Simulation summary

[PBEsol on HSE06 geometries] cubic diamond (C), magnesium–oxygen defect pair (Mg_C–O_C), charge +1, spin 3/2, about Cs symmetry, nucleus: C with 3 C at 1.50 to 1.51 Å and 1 Mg at 2.04 Å, 4.27 Å from the atom with the most spin (remark: the ground state is unsure): carbon-13 contact hyperfine coupling = 28.1 MHz, axial component b of the carbon-13 hyperfine tensor (A∥ = a + 2b) = 12.8 MHz, net unpaired spin inside the atomic Voronoi polyhedron = 0.340 electrons